Simulation summary

mBEEF gives Cd4PbTe5 (R-3m, rhombohedral) (remark: doubtful) a density of electronic states g(E) within roughly 0.2 eV on either side of the Fermi level of 0.272 states/eV per atom.